Calculations on the reaction S-S + NH3 → S-NH2 + H-S of one molecule with one S-S bond in GeS2 glass (at one 2.05 Å bond picked for a low transition state and for a low product, with the attacked S bonded to 1 S and 1 Ge, and the leaving S to 1 S and 1 Ge at an angle of 104° to the bond, in the product) with r2SCAN+rVV10 (remark: a learned potential made the glass; other bonds change too) yield an atoms-in-molecules (AIM) charge on the S undergoing attack of 0.04 e, a net Bader charge on the departing S of -0.31 e, a Bader charge of the nitrogen from the molecule of -1.24 e and a Bader charge q(H) of the transferred atom of 0.00 e.